| Crystal | Symmetry | measured | Method | Remark | Result |
|---|---|---|---|---|---|
| CdSnO3 | R32 | CdSnO3 (perovskite structure, Pnma): longitudinal speed of sound 6.33 km/s (polycrystal), transverse speed of sound 3.38 km/s (polycrystal) | MACE-MPA-0 (machine-learned potential) | - | elastic stiffness c44 45.90 GPa; Voigt-Reuss-Hill Poisson ratio ν_VRH 0.346; longitudinal sound speed in the polycrystalline material 5.388 km/s; polycrystalline shear wave velocity 2.612 km/s; Θ_D (elastic) 368.2 K |
| Fe2PtPd2Ni3 | Pmm2 | - | PET-OMat-S (machine-learned potential) | - | Hill-averaged shear modulus G_H 82.40 GPa; isotropic Young's modulus in the Voigt–Reuss–Hill (VRH) scheme 200.7 GPa; Voigt-Reuss-Hill Poisson ratio ν_VRH 0.218; longitudinal sound speed in the polycrystalline material 4.526 km/s; polycrystalline shear wave velocity 2.718 km/s; Θ_D (elastic) 381.2 K |
| orthorhombic Ta5TiC6 | Cmmm | - | PBEsol | doubtful | DOS within ~0.4 eV of E_F 0.304 states/eV per atom |
| orthorhombic TaNbN2 | Imm2 | - | PBE | - | E_f -1.17 eV/atom |